Calculated properties

crystal & system & functional & remark & result \\
\hline
single Mo-for-Ir substitution in the uppermost atomic plane of Ir(111) & - & BEEF-vdW on rescaled rev-vdW-DF2 geometries & the same calculation in rev-vdW-DF2 missed its lab check on pure metals & substitution energy (Mo taken from solid Mo, Ir returned to solid Ir) -0.74 eV; segregation energy (from the like site 4.4 Å deep, negative if this site is favored) 0.48 eV \\
amorphous Ta36Si14N50 with one Ta atom replaced by K & arithmetic mean over sites & RPBE on r2SCAN geometries & not checked against measurements; a learned potential made the glass; only 1 site gave a value & substitution energy (against bulk K and bulk Ta) 3.14 eV \\
Pt in place of one Al atom 2.2 Å below the Al/Rh-terminated RhAl(110) surface & - & RPBE on rescaled rev-vdW-DF2 geometries & the same calculation in rev-vdW-DF2 missed its lab check on pure metals & substitution energy (Pt taken from solid Pt, Al returned to solid Al) 2.58 eV; segregation energy (from the like site 4.3 Å deep, negative if this site is favored) -0.02 eV \\
Cu in place of one Mo atom 5.0 Å below the Si-terminated tetragonal MoSi2(112) surface & - & RPBE on rescaled rev-vdW-DF2 geometries & the same calculation in rev-vdW-DF2 missed its lab check on pure metals & substitution energy (Cu taken from solid Cu, Mo returned to solid Mo) 2.83 eV \\